DFT results

| Formula | Symmetry | Functional | ΔEf [eV per atom] |
|---|---|---|---|
| TaRhAl5 | P4/mmm, tetragonal | HSE06 | -0.5 |
| YSc2Al3N6 | Cm, monoclinic | PET-MAD-S 1.6 (machine-learned potential) | -1.6 |
| IrZn2Ge | P63/mmc, hexagonal | PBEsol | -0.2 |
| Pb2RuTaO6 | P4/mmm, tetragonal | WC | -1.7 |
| Cu3Bi | I4/mmm, tetragonal | PET-OMAD-S (machine-learned potential) | 0.2 |
| KVSe2O8 | C2/m | r2SCAN | -1.4 |
| Ca6SiGe5 | C2, monoclinic | GAM | -0.3 |
| HgGa2O2Se2 | P1, triclinic | r2SCAN | -1.0 |